Computed values

bare Ir(111) versus amorphous SiO2 with 4.1 OH per nm², initial uptake of bis(cyclopentadienyl)ruthenium with no inhibitor, precursor at 10 Pa by transition-state theory on rev-vdW-DF2//r2SCAN+rVV10 (no better than guessing on published processes) (remark: this method missed its lab check on sticking probabilities; first steps on ideal surfaces, not a film's selectivity; one patch of a glass that a learned potential made; the slab has a lower form; this approach missed its lab check on selectivity; uptake on Ir(111) may be too high) → log10 of the relative uptake rate on Ir(111) versus SiO2 at 150 °C 18.1, log10 of the relative uptake rate on Ir(111) versus SiO2 at 250 °C 14.6, log10 of the relative uptake rate on Ir(111) versus SiO2 at 350 °C 12.2